Calculations on C10H12CdN2O8S2 (P21/c) with r²SCAN+rVV10 shifted to the HSE06 gap yield a direct-transition absorption onset at α = 1 × 10⁴ cm⁻¹ of 5.36 eV, a calculated absorption onset relative to the band gap of 0.08 eV, a direct-transition absorption onset at α = 10 × 10⁴ cm⁻¹ of 5.45 eV, an optical absorption coefficient for vertical transitions at a wavelength of 589 nm of 0.00 per μm and a theoretical maximum power conversion efficiency of a 0.5 μm thick solar cell from direct absorption of 0.0 %.
With r²SCAN shifted to the HSE06 gap, we obtain for CuCdF₄ (I4/mcm, #140) a direct-transition absorption onset at α = 1 × 10⁴ cm⁻¹ of 5.79 eV, a calculated absorption onset relative to the band gap of 0.33 eV, a direct-transition absorption onset at α = 10 × 10⁴ cm⁻¹ of 5.82 eV, an optical absorption coefficient for vertical transitions at a wavelength of 589 nm of 0.00 per μm and a theoretical maximum power conversion efficiency of a 0.5 μm thick solar cell from direct absorption of 0.0 %.